Compound	System	Functional	Remark	Q∥ (E_f + Em) for diffusion parallel to [1̄10], stoichiometric crystal at 300 °C [eV]	Activation energy Q for diffusion transverse to [1̄10], formation plus migration, at exact stoichiometry and 300 °C [eV]
the Si vacancy on Mo/Si-terminated C11b MoSi2(110)	ideal cut	PBEsol	the same calculation in r2SCAN missed its lab check on pure metals' adatoms; this ideal face wouldn't be stable in equilibrium; may not be converged with the cell's size	1.95	1.98